DFT results

1. a-Si3N4 surface bearing 4.3 NH2 groups and 4.3 NH groups per nm², reaction N-H* + Hf(NMe2)4 → N-Hf(NMe2)3* + HNMe2 (Hf(NMe2)4 = tetrakis(dimethylamido)hafnium) at a full inhibitor layer of pivalic acid (bound by tBuCOOH + NH2* → C5H9O2* + NH3; 3.4 per nm²), less one molecule per cell,, 1.16 nm² supercell: r2SCAN+rVV10 (remark: one patch of a glass that a learned potential made; the slab has a lower form) qB(reacting H, TS) from Bader charge analysis 0.47 e, qB(reacting Hf, TS) from Bader charge analysis 2.42 e
2. a-HfO2 (6.7 OH/nm²), reaction [C4H9O3P]H* + MoO2Cl2 → [C4H9O3P]MoOCl2(OH)* at a full inhibitor layer of butylphosphonic acid (bound by BuPO3H2 + OH* → PC4H10O3* + H2O; 3.3 per nm²), less one molecule per cell,, 1.19 nm² supercell: r2SCAN+rVV10 (remark: one patch of a glass that a learned potential made) qB(reacting H, TS) from Bader charge analysis 0.64 e, qB(reacting Mo, TS) from Bader charge analysis 2.53 e